Task: estimate the HSE12s result for an isolated sheet of HfSeTe (space group Pm) (2 layers) (remark: doubtful).
Answer: E_vac − E_CBM 4.84 eV

Task: estimate the DFT-r2SCAN result for the (111) surface of Ba₂H₆Os (space group Fm3̄m) (4.6 Å film).
Answer: valence band maximum below the vacuum level 2.55 eV

Q: What does AM05 give for a N_O center (site 3 of 4) in MgO₂Zn (space group Cmmm) (1 in 12) (remark: doubtful: it includes the strain energy of another functional's geometry)?
A: The substitution energy is 4.56 eV.

Task: estimate the HSE06+D3(BJ) result for NbS₆SnZr (space group P3m1).
Answer: electronic density of states near the Fermi level (within about 0.4 eV) 0.192 states/eV per atom

Q: What does MACE-MPA-0 (machine-learned potential) give for CoCu₂Ni (space group P6̄m2)?
A: The V/N is 11.4 Å^3/atom.

Q: What does DFT-PBEsol give for the (112̄0) surface of CoCuP₂Sr₂ (space group P6̄m2) (3.9 Å film)?
A: The work function φ is 3.30 eV.

Task: estimate the PET-OMat-S (machine-learned potential) result for AuPdZr₄ (space group P4/mmm).
Answer: C44 61.49 GPa, ν_H 0.344, speed of sound (longitudinal, polycrystalline) 4.338 km s⁻¹, polycrystalline transverse sound velocity 2.118 km s⁻¹ and Θ_D (elastic) 257.7 K

Task: estimate the DFT-PBEsol result for As₂Ba₃O₈ (space group R3̄m).
Answer: computed largest gap near E_F 4.157 eV and computed gap between the highest occupied and lowest unoccupied levels 4.157 eV

Q: What does DFT-HSE06 give for the (001) surface of MnN₃SrZr (space group P2₁/m) (14.6 Å film)?
A: The net spin moment is 0.45 Bohr magnetons per atom.

Q: What does HSE12s give for the (010) surface of GaN₂Sc (space group C2/m) (6.2 Å film) (remark: doubtful: the cells may differ in a second way, such as a distortion that only some of them made, so their differences needn't come from the stated change)?
A: The valence band maximum below the vacuum level is 4.68 eV.

Task: estimate the SevenNet-0 (machine-learned potential) result for a neutral Va_Os center in NbOsSb (space group F4̄3m) (24-atom cell, from the pure elements).
Answer: ΔE_f 0.85 eV

Task: estimate the r2SCAN+D3(BJ) result for SSe₉Zr₅ (space group Cm).
Answer: mass density 5.251 g cm⁻³, avg. NN distance r_NN 2.661 Å, a-axis lattice constant 32.66 Å, lattice parameter b 3.776 Å, c 6.147 Å and conventional unit cell angle β 90.07 deg

Task: estimate the mBEEF result for a neutral Sc-on-Pt antisite (5-fold site) in La2ScPt3Si4 (space group P-4m2) (30-atom cell, from the pure elements) (remark: doubtful: it includes the strain energy of another functional's geometry).
Answer: ΔE_f 2.99 eV

Task: estimate the DFT-PBEsol result for the (001) surface of Au₅Cu₆Pt (space group Immm) (5.9 Å film).
Answer: surface energy σ 1.49 J/m^2

Task: estimate the HSE12s result for the (001) surface of KNO₂ (space group P2₁/c) (10.1 Å film).
Answer: computed E_g^dir 4.987 eV

Q: What does MACE-MPA-0 (machine-learned potential) give for the (100) surface of MgNi2Si2 (space group I4/mmm) (9.5 Å film)?
A: The surface energy σ is 1.27 J/m^2.

Task: estimate the GW (G0W0@PBEsol) result for the (0001) surface of hexagonal H₃LaO₃ (space group P6₃/m) (7.6 Å film) (remark: doubtful).
Answer: computed E_g^dir 6.727 eV

Q: What does PET-MAD-S 1.6 (machine-learned potential) give for the (100) surface of HfPt2Si2 (space group I4/mmm) (3.9 Å film)?
A: The surface energy σ is 1.40 J/m^2.

Q: What does DFT-HSE06 give for Ge substituting for O (next to 1 Sn) in Ruddlesden-Popper Ba2SnO4 (space group I4/mmm) (1 in 20)?
A: The a-axis lattice constant is 4.204 Å, the c is 13.61 Å, the mean distance between the dopant and the closest atom is 2.525 Å and the volume change per atom is 5.171 %.

Q: What does DFT-r2SCAN give for the (110) surface of elpasolite Cl₆Cs₂FeNa (10.9 Å film)?
A: The valence band maximum below the vacuum level is 6.60 eV.

Task: estimate the DFT-HSE06 result for Ga₂InSb₃ (space group Cmc2₁).
Answer: computed energy gap 0.45 eV

Task: estimate the PET-OMat-S (machine-learned potential) result for a Zr_Ta center in Mo₃Ta (space group P4/nmm) (1 in 8).
Answer: substitution energy 0.43 eV

Q: What does DFT-r2SCAN give for a neutral Nᵢ center in Ge₄LaNi₆ (space group P6̄m2) (33-atom cell, from the pure elements)?
A: The ΔE_f is 1.46 eV.

Q: What does r2SCAN-L give for BiCaPd (space group F4̄3m)?
A: The electronic density of states near the Fermi level (within about 0.2 eV) is 0.721 states/eV per atom and the average band velocity magnitude at E_F is 4.676 10⁵ m/s.

Q: What does DFT-PBEsol give for the (010) surface of Hf6VZn5 (space group Cmmm) (6.9 Å film)?
A: The net spin moment is 0.00 Bohr magnetons per atom.

Task: estimate the DFT (LDA) result for an isolated sheet of NiPd₃Se₈ (space group C2/m) (1 layer) (remark: doubtful: it includes the strain energy of another functional's geometry).
Answer: ΔH_f -0.19 eV/atom

Q: What does MACE-MPA-0 (machine-learned potential) give for a neutral Au_Ag center in Ag₂Au₉Mn (space group P4/mmm) (24-atom cell, from the pure elements) (remark: not the ground state)?
A: The ΔE_f is 0.15 eV.

Q: What does DFT-r2SCAN give for a film with its surfaces parallel to the (100) planes of GeZr₂ (about 10 Å thick, with Sc for the outermost Zr)?
A: The electronic density of states near the Fermi level (within about 0.2 eV) is 1.014 states/eV per atom.

Task: estimate the DFT-PBEsol result for the (11-20) surface of Mn3Fe3Co (space group R3m) (3.6 Å film) (remark: not the ground state; doubtful).
Answer: work function φ 4.12 eV

Task: estimate the DFT-PBEsol result for the (001) surface of Pb₄Se₃Te (space group P2₁/m) (10.1 Å film).
Answer: surface energy σ 0.41 J/m^2

Q: What does MACE-MPA-0 (machine-learned potential) give for SrCuO2 (space group P21/m)?
A: The V/N is 14.7 Å^3/atom.

Q: What does HSE12+SOC give for the (110) surface of FeHfMgSc (space group P4mm) (6.5 Å film)?
A: The work function φ is 3.83 eV.